Calculated properties

| Formula | Case | Functional | Remark | Result |
|---|---|---|---|---|
| initially bare TiN(100), then modified (added O: 16.8 per nm²) | recoil ejection of O from the surface, kick along the outward normal to the O atom, which has 2 O-Ti bonds to the surface and lies 3.24 Å below the highest atom, 0.71 nm² cell at 0 K | r2SCAN molecular dynamics | not checked against measurements | outward kinetic energy left to the O once it has escaped (estimated after a recoil of 10.56 eV) 0.47 eV; outward kinetic energy left to the O once it has escaped (estimated after a recoil of 12.41 eV) 2.57 eV |
| fluorinated monoclinic HfO2(001), with 7.6 bridging F per nm² | recoil ejection of O from the surface, kick 50° from the outward normal at a random open azimuth to the O atom, which has 2 O-Hf bonds to the surface and lies 0.21 Å below the highest atom, 1.06 nm² cell at 0 K | r2SCAN molecular dynamics | not checked against measurements | outward kinetic energy left to the O once it has escaped (estimated after a recoil of 16.74 eV) 0.23 eV; outward kinetic energy left to the O once it has escaped (estimated after a recoil of 18.97 eV) 1.04 eV; outward kinetic energy left to the O once it has escaped (estimated after a recoil of 21.79 eV) 2.15 eV |